[DFT (r2SCAN)] Cs4Cd2PbGe (space group No. 38): E_above_hull = 1 meV atom⁻¹, cohesive energy of the solid = 1.69 eV atom⁻¹, D_calc = 4.79 g/cc, E_form (SOC) = -0.251 eV atom⁻¹
[r2SCAN shifted to the HSE06 gap] ScAl(BO3)2 (space group No. 148): refractive index at 589 nm (E ⊥ c) = 1.81, nc(589 nm) = 1.75
[r2SCAN+rVV10] Y8NTe4Se3 (space group No. 166): N(EF) = 0.38 per eV per atom
[DFT (r2SCAN)] Sr3GaN3 (space group No. 176): strontium electric field gradient (Vzz) = 11.0 ×10²¹ V/m², EFG asymmetry parameter η at the Sr site = 0.14, magnitude of e²qQ/h at the Sr site = 81.2 MHz, highest zero-field quadrupole resonance frequency of the Sr nuclei = 13.5 MHz, gallium electric field gradient (Vzz) = 19.1 ×10²¹ V/m², EFG asymmetry parameter η at the Ga site = 0.00
[DFT (r2SCAN)] VCr5Mn6 (space group No. 65): shortest Cr–Mn bond length = 2.62 Å, shortest V–Mn bond length = 2.62 Å
[r2SCAN+U] CuNiCoO4 (space group No. 74): m(Cu) = 0.65 μB, m(Ni) = -1.25 μB, m(Co) = 0.06 μB
[DFT (r2SCAN)] MoNi9Zn2 (space group No. 123): magnitude of e²qQ/h at the Zn site = 0.943 MHz, highest zero-field quadrupole resonance frequency of the Zn nuclei = 0.283 MHz
[DFT (r2SCAN)] La2Ag4InAl3 (space group No. 115): bare intraband plasma frequency ħω_p = 4.80 eV, minimum unscreened plasma energy over polarizations = 4.36 eV, energy of the lowest-lying plasmon = 11.40 eV, −Re(ε)/Im(ε) at a wavelength of 633 nm = 0.38, solar-weighted absorptance of an optically thick sample = 38 %, daylight transmittance of a 10 nm film = 33 %